| compound | system | functional | remark | ΔE_B(O 1s, initial state) with respect to the pristine-film O average [eV] | initial-state O 1s core-level binding energy shift relative to the same atom in the defect-free structure [eV] |
|---|---|---|---|---|---|
| amorphous InGaZnO4 generated with a cooling rate of 3 K/ps | O atom (bonded to 3 In; 2.91 Å from the defect) at interstitial H (charge -1; as H on metal; nearest metals In at 1.8 Å, Ga at 1.9 Å, Ga at 2.5 Å, Ga at 2.8 Å and In at 3.8 Å) | DFT (r2SCAN) | not checked against measurements; a learned potential made the glass; usually not the lowest form at this charge; includes a lasting rearrangement of the glass; without the cell's charged background, about 0.2 eV higher per unit of positive charge; with the core hole its sign may differ | -0.58 | -0.15 |